First-principles data

r²SCAN+rVV10 gives an interstitial Li atom in Mg2Cd2TeSe3 (space group C2, #5) an excess volume of the cell with one added Li atom over the pristine cell of 18.6 Å³ and a M_tot(host cell + one Li atom) − M_tot(host cell) of 0.00 Bohr magnetons.
r2SCAN predicts that an interstitial Li atom in Sc4In2O9 (space group P-3c1, #165) has an excess volume of the cell with one added Li atom over the pristine cell of 8.0 Å³ and a M_tot(host cell + one Li atom) − M_tot(host cell) of 0.00 Bohr magnetons.
r2SCAN gives an interstitial Li atom in Pb2ZrTiO6 (space group P4mm, #99) an excess volume of the cell with one added Li atom over the pristine cell of 4.5 Å³ and a M_tot(host cell + one Li atom) − M_tot(host cell) of 0.00 Bohr magnetons.
r2SCAN predicts that an interstitial Li atom in alpha-Al2O3 has an excess volume of the cell with one added Li atom over the pristine cell of 11.6 Å³ and a M_tot(host cell + one Li atom) − M_tot(host cell) of 0.00 Bohr magnetons.